Compound; Case; Functional; Product Ge-N bond length (new bond) [Å]
(2×1) Ge(100) with one bromine atom chemisorbed on each atom of the surface dimers; etch step (*Ge)2(*GeBr)GeBr + NH3(g) → (*Ge)2(*GeBr)Ge(NH2) + HBr(g) (NH3 replacing Br), 1.28 nm² cell; r2SCAN+rVV10; 1.83